| formula | symmetry | case | theory | theoretical smallest direct gap [eV] | measured |
|---|---|---|---|---|---|
| stibnite Sb2S3 | Pnma, no. 62 | -1.5% biaxial strain parallel to (100) | r²SCAN+rVV10 | 1.509 | unstrained Sb2S3 (Pnma): smallest direct gap = 1.72 eV (single crystal, direct, optical absorption) |